Computed values

Crystal, System, Functional, Remark, Saddle-point energy relative to the neutral dangling bond and HCl at infinite separation [eV]
carbon dangling bond with three silicon back bonds near the interface between SiO2 and the polar surfaces of 4H-SiC, "0.8 Å into the 4H-SiC from interface 2, the C face, (000-1), of 4H-SiC against SiO2, total charge 0, reaction: among the atoms of C• + HCl, a step that breaks Cl-H and forms Si-Cl and O-H", DFT-r2SCAN, one path at one site in one model; a more direct path may be much lower; not checked against measurements, 1.75